Simulation summary

Crystal, Space group, Case, Theory, Result, lab value
ferroelectric lithium niobate, "R3c, rhombohedral", "ε = -3% along [11-20], all other strain components zero", GGA-PBE, calculated minimum vertical band gap 3.426 eV, "unstrained LiNbO3 (R3c): smallest direct gap 3.8 eV (single crystal, optical absorption)"
Cd4SeTe3, "Cm, monoclinic", -, GGA-PBEsol, calculated minimum vertical band gap 0.388 eV, -
HfTiS4, "P2/m, monoclinic", -, PBE+D3(BJ), length of lattice vector a 5.636 Å; b-axis length 3.492 Å; unit cell dimension c 6.038 Å; density 4.955 g/cm3; nearest-neighbor distance averaged over all atoms 2.449 Å; β (conventional cell) 90.04 °, -
PdCo3, "R-3m, rhombohedral", -, GGA-PBEsol, net spin moment 1.4 μB per atom, -
Pb5STe4, "I4/mmm, tetragonal", "biaxial ε_∥ = +2%, (001) plane", MACE-MPA-0 (machine-learned potential), cell volume per atom 35 Å³/atom, -
NbMoN2, "Imm2, orthorhombic", "biaxial ε_∥ = +1.5%, (001) plane", GGA-PBEsol, mean density of states in a window of roughly ±0.2 eV centred on E_F 0.362 states/eV per atom; elastic strain energy 10.73 meV atom⁻¹; direction-averaged in-plane stress σ_ip (positive for tension) 11.13 GPa, -
Al4Sb3As, "Amm2, orthorhombic", "biaxial ε_∥ = +0.8%, (001) plane", PBE+D3, cell volume per atom 28 Å³/atom, -
ZnAuAlO4, R3m, at 4 GPa, GGA-PBEsol, length of lattice vector a 3.299 Å; unit cell dimension c 24.74 Å; density 7.550 g/cm3; nearest-neighbor distance averaged over all atoms 1.940 Å; minimum first-shell distance around O 1.864 Å; longest O–X distance (X = first-shell neighbor) 2.130 Å, -
V5B2Si, I4/mcm, +2.4% uniaxial strain along [100], GGA-PBEsol, mean density of states in a window of roughly ±0.4 eV centred on E_F 0.495 states/eV per atom; elastic strain energy 8.466 meV atom⁻¹; uniaxial stress σ (positive in tension) 10.20 GPa, -
GeTe3S, Cm, -, rev-vdW-DF2, mean density of states in a window of roughly ±0.2 eV centred on E_F 0.298 states/eV per atom, -
Ce2S2Te, "P-3m1, trigonal", -, HSEsol, net spin moment 0.4 μB per atom, -
MnPtNi6, Pmm2, -, GGA-PBEsol, mean density of states in a window of roughly ±0.2 eV centred on E_F 1.391 states/eV per atom; DOS spin polarization near E_F -55.33 %; largest atomic spin magnetic moment 3.291 Bohr magnetons, -